| Formula | Case | Theory | Remark | d_avg of the bonds involved in the stretching mode [Å] |
|---|---|---|---|---|
| a-SiO2 surface at a coverage of 4.1 OH/nm² | band of the O-H stretch of hydrogen-bonded OH bonded to Si (one mode per cell) at the reacting site after the step O-H* + O-SiMe2(NMe2)* → (O)2SiMe2* + HNMe2 (earlier: SiMe2(NMe2)2 binds at O-H and loses NMe2 as HNMe2), cell covering 1.5 square nanometres | rev-vdW-DF2 | one small patch, and a learned potential made the glass; the product may have lower forms | 0.986 |